{"compound": "TaVNb2O10", "space_group": "Cm", "method": "DFT (r2SCAN)", "remark": "doubtful: the cell and its end members may not have kept one structure", "formation energy referenced to the C2/m phases of TaNbO5 and VNbO5 [meV atom⁻¹]": 19.50}